hexagonal In₂Se₃ (P6₃mc, hexagonal), carriers: both by HSE06 with spin-orbit coupling where it matters, averaged at 300 K, over all directions -> ⟨mh*⟩ (HSE06) 0.79 mₑ
KTaO2 (R3m) by HSE06 with spin-orbit coupling where it matters, averaged at 300 K, over all directions -> ⟨mh*⟩ (HSE06) 0.61 mₑ
Hg3V2O6 (C2/m) by HSE06 with spin-orbit coupling where it matters, averaged at 300 K, over all directions -> ⟨mh*⟩ (HSE06) 0.84 mₑ
orthorhombic Ca₄YAsS₄ (Immm, orthorhombic), carriers: holes by HSE06 with spin-orbit coupling where it matters, averaged at 300 K, over all directions -> ⟨mh*⟩ (HSE06) 0.54 mₑ
Sr4Sb2Se (Cc), carriers: both by HSE06 with spin-orbit coupling where it matters, averaged at 300 K, over all directions -> ⟨mh*⟩ (HSE06) 0.43 mₑ
trigonal MgSi₅C₅ (P3m1, trigonal) by HSE06 with spin-orbit coupling where it matters, averaged at 300 K, over all directions -> ⟨mh*⟩ (HSE06) 0.55 mₑ
tetragonal MnAlSi (I4mm, tetragonal) by HSE06 with spin-orbit coupling where it matters, averaged at 300 K, over all directions -> ⟨mh*⟩ (HSE06) 1.30 mₑ
KZn4As2P (P4/mmm) by HSE06 with spin-orbit coupling where it matters, averaged at 300 K -> ⟨mh*⟩ (HSE06) 0.72 mₑ
tetragonal Si₁₆BC₁₄N (P4̄2m, tetragonal) by HSE06 with spin-orbit coupling where it matters, averaged at 300 K, over all directions -> ⟨mh*⟩ (HSE06) 0.83 mₑ
trigonal Si₈BC₈P (P3m1, trigonal) by HSE06 with spin-orbit coupling where it matters, averaged at 300 K, over all directions -> ⟨mh*⟩ (HSE06) 0.73 mₑ
layered LiRhO₂ by HSE06 with spin-orbit coupling where it matters, averaged at 300 K, over all directions -> ⟨mh*⟩ (HSE06) 3.05 mₑ
hexagonal GeSi₂As₃ (P6₃/mcm, hexagonal) by HSE06 with spin-orbit coupling where it matters, averaged at 300 K, over all directions -> ⟨mh*⟩ (HSE06) 0.26 mₑ